Simulation summary

DD-PBE0 on HSE06 geometries gives a H–Al defect pair (Hᵢ–Al(Zr)) in ordered Hf₀.₅Zr₀.₅O₂ in Pc (polar orthorhombic phase, Hf and Zr in alternate (001) planes, charge -1, spin 1/2, about C1 symmetry, nucleus: Zr with 7 O at 2.06 to 2.28 Å, 3.47 Å from the atom with the most spin) (remark: not checked against measurements; this charge is never the stable one) a quadrupolar coupling constant of ⁹¹Zr of -17.8 MHz.